Simulation summary

crystal, case, functional, remark, core-level C 1s binding-energy shift (relative to C bonded to 3 H and C in gaseous BuPO3H2) [eV]
(101) face of alpha-cristobalite SiO₂ with 2.4 O-bound trimethylsilyl groups and 2.4 OH groups per square nanometre, "C atom (in a molecule with no bond to the surface; bonded to 3 H and C) of intact adsorbed BuPO3H2, adsorbed at a surface density of 0.61 × 10¹⁴ per cm²", HSE06 ΔSCF on r2SCAN+rVV10 geometries, not checked against measurements; one of several forms of this termination, -0.54